{"compound": "monoclinic GaAlN2", "space_group": "Cm", "system": "-0.75% biaxial strain parallel to (100)", "method": "GLLB-SC", "electron band mass [m0]": 0.27}
{"compound": "orthorhombic CdZn4S2Se3", "space_group": "Imm2", "method": "HSE", "calculated lowest direct band-gap energy E_dir [eV]": 2.234, "hole eff. mass (directional harmonic avg.) [m0]": 0.378}
{"compound": "rhombohedral LuYAsSb", "space_group": "R3m", "method": "optB88-vdW", "density of states within about 0.2 eV of the Fermi energy [states/eV per atom]": 0.144}
{"compound": "orthorhombic LaZnAg3Si2", "space_group": "Amm2", "method": "SevenNet-l3i5 (machine-learned potential)", "shear modulus (VRH average) [GPa]": 24.26, "aggregate Young's modulus Y (VRH) [GPa]": 66.71, "ν_H": 0.375, "longitudinal sound velocity v_l (polycrystalline) [km/s]": 4.079, "v_t (polycrystal) [km/s]": 1.824, "elastic Debye temperature θ_D [K]": 229.6}